Computed values

Calculations on the point defect Zn_Ga in alpha-Ga2O3 (space group R-3c) (1 × 10^20 defects per cm^3, each with charge +1 and 2 unpaired electrons, no scattering by free carriers, mean over crystal directions) with PBEsol (partly with r2SCAN force constants) + T-matrix and Boltzmann transport (remark: the same calculation in r2SCAN missed its lab check on dopants that give free carriers; the defect's scattering is probably a little low; leaves out scattering by the defect's spin or reorientation; the change in the bonds probably reaches beyond the atoms calculated; sensitive to a small gap between the defect's levels) yield a κ_lat at 300 K with boundary scattering (L = 20 nm) of 5.35 W/(m K), a κ_lat at 300 K with boundary scattering (L = 100 nm) of 8.11 W/(m K) and a κ_lat at 300 K with boundary scattering (L = 1000 nm) of 11.8 W/(m K).

Calculations on the point defect Fe_i in zincite (ZnO) (q = +3, S = 5/2, without phonon–carrier scattering, orientational average) with PBEsol (partly with r2SCAN force constants) + T-matrix and Boltzmann transport (remark: the same calculation in r2SCAN missed its lab check on dopants that give free carriers; the defect's scattering is probably a little low; leaves out scattering by the defect's spin or reorientation) yield a lattice thermal conductivity at 300 K for a defect concentration of 1 × 10¹⁷ cm⁻³ of 46.3 W/(m K), a lattice thermal conductivity κ_L (300 K, 1e18 defects/cm³) of 45.3 W/(m K), a lattice thermal conductivity at 300 K for a defect concentration of 1 × 10¹⁹ cm⁻³ of 38.8 W/(m K), a k_ph (300 K, defect conc. 1e20 cm⁻³) of 21.3 W/(m K) and a k_L (300 K, defect conc. 1e21 cm⁻³) of 7.29 W/(m K).

With PBEsol (partly with r2SCAN force constants) + T-matrix and Boltzmann transport, we obtain for the point defect Fe_i in wurtzite InN (1 × 10^20 defects per cm^3, each with charge +2 and 4 unpaired electrons, no phonon scattering by free carriers) (remark: the same calculation in r2SCAN missed its lab check on dopants that give free carriers; the defect's scattering is probably a little low; leaves out scattering by the defect's spin or reorientation; the host's gap nearly or wholly closes in this functional) a κ_L (⊥ c, 300 K) of 50.5 W/(m K) and a lattice thermal conductivity along the c axis at 300 K of 51.5 W/(m K).

With r2SCAN + T-matrix and Boltzmann transport, we obtain for Y on In's site in bixbyite In2O3 (space group Ia-3) (C2-symmetric In site, charge +2, no free-carrier scattering, 1e20 defects/cm³) (remark: this method missed its lab check on dopants that give free carriers) a phonon thermal conductivity at 300 K with the defect's mass mismatch but unchanged force constants of 13.3 W/(m K).

Calculations on the point defect Ce_In in ZnInGaO4 (space group R3m) (ordered structure, charge state +1, phonon-carrier scattering neglected, defect concentration 1×10²⁰ cm⁻³, directionally averaged) with PBEsol (partly with r2SCAN force constants) + T-matrix and Boltzmann transport (remark: the same calculation in r2SCAN missed its lab check on dopants that give free carriers; the defect's scattering is probably a little low; the real, disordered material conducts heat much less well) yield a κ_lat at 300 K with the defect modeled as a pure force-constant perturbation of 21.6 W/(m K).

With r2SCAN + T-matrix and Boltzmann transport, we obtain for the point defect Ca_C in zinc-blende SiC (1×10²⁰ cm⁻³ defects in the +2 charge state, Ca displaced from the lattice site on relaxation, without phonon–carrier scattering) (remark: this method missed its lab check on dopants that give free carriers; the defect's scattering is probably a little low; may not be converged in the phonon mesh) a κ_lat at 300 K with boundary scattering (L = 20 nm) of 25.9 W/(m K), a κ_lat at 300 K with boundary scattering (L = 100 nm) of 50.0 W/(m K) and a κ_lat at 300 K with boundary scattering (L = 1000 nm) of 77.4 W/(m K).

With HSE06 (partly with r2SCAN force constants) + T-matrix and Boltzmann transport, we obtain for the point defect S_As in cubic BAs (charge 0, 1 unpaired e⁻, defect conc. 1E20/cm³) (remark: the same calculation in r2SCAN missed its lab check; leaves out scattering by the defect's spin or reorientation; from a small supercell, whose images affect the defect strongly; the force constants are rough) a κ_lat at 300 K with boundary scattering (L = 20 nm) of 19.7 W/(m K), a κ_lat at 300 K with boundary scattering (L = 100 nm) of 53.5 W/(m K) and a κ_lat at 300 K with boundary scattering (L = 1000 nm) of 104 W/(m K).

Calculations on the point defect F_i in cubic diamond (C) (1E20 defects/cc, defect charge -1, free-carrier scattering off) with r2SCAN + T-matrix and Boltzmann transport (remark: this method missed its lab check on dopants that give free carriers; may not be converged in the phonon mesh; rough, as an atom is too loosely held to be harmonic) yield a κ_lat at 300 K with boundary scattering (L = 20 nm) of 64.7 W/(m K), a κ_lat at 300 K with boundary scattering (L = 100 nm) of 195 W/(m K) and a κ_lat at 300 K with boundary scattering (L = 1000 nm) of 506 W/(m K).

With PBEsol (partly with r2SCAN force constants) + T-matrix and Boltzmann transport, we obtain for the point defect B_i in wurtzite BeO (defect charge +3, conc. 1E20 cm-3, w/o free-carrier scattering, directional avg.) (remark: the same calculation in r2SCAN missed its lab check on dopants that give free carriers; the defect's scattering is probably a little low) a LTC at 300 K with the defect modelled as massless and altering only the interatomic force constants of 159 W/(m K).

With PBEsol (partly with r2SCAN force constants) + T-matrix and Boltzmann transport, we obtain for N on Sb's site in AlSb (space group F-43m) (charge -1, 1 unpaired electron, no free-carrier scattering) (remark: the same calculation in r2SCAN missed its lab check on dopants that give free carriers; the defect's scattering is probably a little low; leaves out scattering by the defect's spin or reorientation) a lattice thermal conductivity at 300 K for a defect concentration of 1 × 10¹⁷ cm⁻³ of 40.7 W/(m K), a lattice thermal conductivity κ_L (300 K, 1e18 defects/cm³) of 39.9 W/(m K), a lattice thermal conductivity at 300 K for a defect concentration of 1 × 10¹⁹ cm⁻³ of 34.5 W/(m K), a k_ph (300 K, defect conc. 1e20 cm⁻³) of 18.9 W/(m K) and a k_L (300 K, defect conc. 1e21 cm⁻³) of 6.84 W/(m K).

With PBEsol (partly with r2SCAN force constants) + T-matrix and Boltzmann transport, we obtain for As on N's site in β-Si3N4 (space group P63/m) (6h N site, charge -2, As relaxed off the site, no free-carrier scattering, 1e20 defects/cm³, averaged over directions) (remark: the same calculation in r2SCAN missed its lab check on dopants that give free carriers; the defect's scattering is probably a little low; may not be converged in the phonon mesh; this method makes the pure crystal's conductivity far too high) a κ_lat at 300 K with the defect modeled as a pure force-constant perturbation of 71.1 W/(m K).

With HSE06 (partly with r2SCAN force constants) + T-matrix and Boltzmann transport, we obtain for the point defect P_i in alpha-Al2O3 (q = -1, w/o free-carrier scattering, directional avg.) (remark: the same calculation in r2SCAN missed its lab check on dopants that give free carriers; the defect's scattering is probably a little low) a lattice thermal conductivity at 300 K for a defect concentration of 1 × 10¹⁷ cm⁻³ of 37.3 W/(m K), a lattice thermal conductivity κ_L (300 K, 1e18 defects/cm³) of 37.0 W/(m K), a lattice thermal conductivity at 300 K for a defect concentration of 1 × 10¹⁹ cm⁻³ of 34.4 W/(m K), a k_ph (300 K, defect conc. 1e20 cm⁻³) of 23.3 W/(m K) and a k_L (300 K, defect conc. 1e21 cm⁻³) of 10.1 W/(m K).

Calculations on the point defect F_Se in zinc-blende ZnSe (space group F-43m) (1×10²⁰ cm⁻³ defects in the +1 charge state, F displaced from the lattice site on relaxation, without phonon–carrier scattering) with HSE06 (partly with r2SCAN force constants) + T-matrix and Boltzmann transport (remark: the same calculation in r2SCAN missed its lab check on dopants that give free carriers; the defect's scattering is probably a little low) yield a κ_lat at 300 K with boundary scattering (L = 20 nm) of 3.01 W/(m K), a κ_lat at 300 K with boundary scattering (L = 100 nm) of 4.76 W/(m K) and a κ_lat at 300 K with boundary scattering (L = 1000 nm) of 6.77 W/(m K).

Calculations on interstitial Al in zinc-blende InP (space group F-43m) (charge +2, 1 unpaired electron, no free-carrier scattering, 1e20 defects/cm³) with PBEsol (partly with r2SCAN force constants) + T-matrix and Boltzmann transport (remark: the same calculation in r2SCAN missed its lab check on dopants that give free carriers; the defect's scattering is probably a little low; leaves out scattering by the defect's spin or reorientation) yield a κ_lat at 300 K with boundary scattering (L = 20 nm) of 3.10 W/(m K), a κ_lat at 300 K with boundary scattering (L = 100 nm) of 6.26 W/(m K) and a κ_lat at 300 K with boundary scattering (L = 1000 nm) of 12.9 W/(m K).

With HSE06 (partly with r2SCAN force constants) + T-matrix and Boltzmann transport, we obtain for Cu replacing B in zinc-blende boron phosphide (space group No. 216) (charge -2, no free-carrier scattering, 1e20 defects/cm³) (remark: the same calculation in r2SCAN missed its lab check on dopants that give free carriers; from a small supercell, whose images affect the defect strongly) a phonon thermal conductivity at 300 K with the defect's mass mismatch but unchanged force constants of 202 W/(m K) and a κ_lat at 300 K with the defect modeled as a pure force-constant perturbation of 272 W/(m K).

With r2SCAN + T-matrix and Boltzmann transport, we obtain for Zr on Al's site in wurtzite AlN (space group P63mc) (charge -1, 2 unpaired electrons, no free-carrier scattering, 1e20 defects/cm³, averaged over directions) (remark: this method missed its lab check on dopants that give free carriers; the defect's scattering is probably a little low; leaves out scattering by the defect's spin or reorientation) a κ_lat at 300 K with the defect modeled as a pure force-constant perturbation of 150 W/(m K).